| compound | symmetry | method | remark | energy measured from that of the P6/mmm ordering with an unlike-pair fraction of 67% [meV per atom] |
|---|---|---|---|---|
| Ni₃AuSn₂ | P6₃/mmc | mBEEF | doubtful: it includes the strain energy of another functional's geometry | -67.03 |